First-principles data

crystal & system & functional & remark & result \\
\hline
amorphous tantalum aluminum titanium oxide (Ta$_{0.54}$Al$_{0.29}$Ti$_{0.17}$O$_{2.125}$) & - & r2SCAN+rVV10 & a learned potential made the glass & mass density (ρ) 6.122 g/cc; elastic modulus 109.816 GPa; avg. CN of cations 5.305; average nearest-neighbor bond length 1.914 Å; formation energy -3.105 eV per atom \\
a-O-Sn (33.3 at.% Sn, balance O) & O vacancy, avg. over sites, E$_{F}$ = 0 at the VBM, O$_{2}$ molecule reference & HSE06 & this method failed its lab check; a learned potential made the glass; only 1 of 6 sites gave a value; the carrier often lies away from the defect & defect formation energy E$_{f}$ in the +1 charge state 0.09 eV; defect formation energy E$_{f}$ in the -1 charge state 5.64 eV \\
Fe$_{0.45}$B$_{0.3}$Co$_{0.25}$ metallic glass & - & r²SCAN & a learned potential made the glass; this method failed its lab check & vibrational thermal conductivity at room temperature 0.91 W m-1 K-1 \\
amorphous (In2O3)0.818(GeO2)0.182 & - & r2SCAN with HSE06's shift & a learned potential made the glass & index of refraction at 633 nm 2.112 \\